Calculated properties

Within RPBE ΔSCF on r²SCAN+rVV10 geometries, a surface Ni atom (bonded to 4 Si, and to C and Co of the adsorbate; level with the adsorbate-free surface's top heavy atom) beside intact adsorbed CoCp(CO)2 on clean (010)-oriented NiSi surface (Pnma convention, b shorter than a and c) (at a coverage of 0.89/nm²) (remark: its lab check passed, but had no case like this; the thin slab distorts; the surface is metastable, as it has a lower form; partly dissociated, with a bond stretched by over 18%; a bond of the surface opens) is found to have a binding energy offset of the nickel 2p3/2 photoemission peak from the substrate's own peak of -0.21 eV.
bcc Mo(211) roughened by a two-layer-high mound of about one monolayer of its own atoms (surface cell area 146 Å²) was studied in r²SCAN + Boltzmann transport (remark: this method missed its lab check), where its 1 - p (0 for a specular surface) equals 0.784, its thickness-normalized surface resistivity contribution, Δρ·t per surface, thick film, current-direction average equals 9.00 μΩ cm nm, its one surface's contribution to (ρ − ρ0)d in a thick film with current along [1-1-1] equals 7.84 μΩ cm nm and its one surface's contribution to (ρ − ρ0)d in a thick film with current along [01-1] equals 10.15 μΩ cm nm.